1. Sb solute at the Σ13 (431)/[-111] symmetrical tilt grain boundary of bcc Mo, A = 1.01 nm² per solute: GGA-PBEsol (remark: only its sign in r2SCAN was checked against measurements) Rice-Wang embrittlement energy per solute atom, signed negative for embrittlers and positive for cohesion enhancers, solute at its lowest-energy site on either fracture surface -2.42 eV